First-principles data

Compound & Symmetry & Case & Functional & Remark & Result \\
\hline
SrWON2 & P1 & W vacancy, site 1a at 0.64 0.62 0.11 & r2SCAN with HSE06 band edges & further charges may be stable & (2+/2-) level relative to the valence band maximum 1.37 eV; (2+/2-) level's depth below the conduction band minimum 0.04 eV \\
Ga2SiSe & I-42d & interstitial H & r2SCAN with HSE06 band edges & - & (1+/1-) level relative to the valence band maximum 1.05 eV; (1+/1-) level's depth below the conduction band minimum 0.71 eV \\
SrSnO3 & Cmcm & Li substituting for Sr & HSE & further charges may be stable & (1+/0) level relative to the valence band maximum 0.33 eV; (1+/0) level's depth below the conduction band minimum 3.79 eV; (0/1-) level relative to the valence band maximum 0.77 eV; (0/1-) level's depth below the conduction band minimum 3.35 eV \\
reidite (ZrSiO4) & - & missing Zr atom & HSE & - & (2-/4-) level relative to the valence band maximum 1.94 eV; (2-/4-) level's depth below the conduction band minimum 4.04 eV \\
MgCd3Se4 & P-43m & Li substituting for Mg & r2SCAN+rVV10 with HSE06 band edges & further charges may be stable & (0/1-) level relative to the valence band maximum 0.38 eV; (0/1-) level's depth below the conduction band minimum 1.66 eV \\
CdBeTe2 & I-42d & antisite Te on the Cd sublattice & r2SCAN+rVV10 with HSE06 band edges & - & (1-/2-) level relative to the valence band maximum 1.91 eV; (1-/2-) level's depth below the conduction band minimum 0.82 eV \\
HfO2 & Pca2_1 & Mg substituting for Hf next to Ta substituting for Hf & HSE & - & (1-/2-) level relative to the valence band maximum 5.00 eV; (1-/2-) level's depth below the conduction band minimum 1.08 eV \\
Ag7PS6 & P2_13 & F substituting for S, site 12b at 0.11 0.62 0.12 & r2SCAN with HSE06 band edges & - & (1+/1-) level relative to the valence band maximum 1.40 eV; (1+/1-) level's depth below the conduction band minimum 0.57 eV \\
La2ZnPdO6 & P2_1/c & missing Pd atom & r2SCAN with HSE06 band edges & further charges may be stable & (2+/0) level relative to the valence band maximum 0.96 eV; (2+/0) level's depth below the conduction band minimum 1.97 eV; (0/4-) level relative to the valence band maximum 1.41 eV; (0/4-) level's depth below the conduction band minimum 1.53 eV \\
Na8GeAs4 & Fd-3m & missing Ge atom & r2SCAN with HSE06 band edges & further charges may be stable & (2+/1+) level relative to the valence band maximum 0.39 eV; (2+/1+) level's depth below the conduction band minimum 0.31 eV \\
wurtzite GaN & P63mc & interstitial H & HSE & - & (1+/1-) level relative to the valence band maximum 2.81 eV; (1+/1-) level's depth below the conduction band minimum 0.39 eV \\
Si2N2O & Cmc21 & Al on Si's site next to P on Si's site & r²SCAN & - & (1+/0) level relative to the valence band maximum -0.14 eV; (0/2-) level relative to the valence band maximum 4.67 eV \\